Calculated properties

At the r²SCAN+rVV10 level, a (111) slab of Li-Cu compound LiCu (space group No. 221) shows a vacuum work function of 3.40 eV. At the HSE06+D3 level, InGaTeO6 (space group No. 102) shows a formation energy per atom of -1.51 eV atom⁻¹. At the r²SCAN level, TmAlO3 (space group Pnma) shows a formation energy per atom of -3.70 eV atom⁻¹. At the r²SCAN level, ordered PdIn0.25Al0.75 (space group No. 4) shows a mass per unit volume of 8.44 g/cm³, an E_hull (compound itself excluded from the hull) of 25 meV atom⁻¹, a cohesive energy of the solid of 4.51 eV atom⁻¹ and a Fermi-level density of states of 0.24 per eV per atom.